{"compound": "parallel BN bilayer along the Ab Bc → Ab Ca sliding path", "system": "-1% equibiaxial strain, bottom-up stacking notation, uppercase anions", "method": "DFT (LDA)", "remark": "the same calculation in r2SCAN+rVV10 missed its lab check", "shear domain wall width (Frenkel-Kontorova model) [nm]": 6.64}
{"compound": "stack of two identically oriented MoSe₂ monolayers gliding from the AbA BcB to the AbA CaC arrangement", "system": "-4% equibiaxial strain, bottom-up stacking notation, uppercase anions", "method": "rev-vdW-DF2", "remark": "the same calculation in r2SCAN+rVV10 missed its lab check; sensitive to the choice of valence shells", "shear domain wall width (Frenkel-Kontorova model) [nm]": 4.48}